DFT results

compound  system  method  remark  result
amorphous InGaZnO4  Li_Zn, mean value for the sites sampled  DFT (r2SCAN)  the same calculation in HSE06 failed its lab check; a learned potential made the glass  trap level Et − Ev (0/-1) 0.21 eV
a-(Al2O3)0.442(ZnO)0.295(Na2O)0.109(SiO2)0.155  -  r2SCAN+rVV10  a learned potential made the glass  cv (harmonic, 100 K) 0.270 J g⁻¹ K⁻¹; cv (harmonic, 150 K) 0.419 J g⁻¹ K⁻¹; cv (harmonic, 200 K) 0.541 J g⁻¹ K⁻¹; cv (harmonic, 250 K) 0.640 J g⁻¹ K⁻¹; cv (harmonic, 300 K) 0.717 J g⁻¹ K⁻¹; cv (harmonic, 400 K) 0.825 J g⁻¹ K⁻¹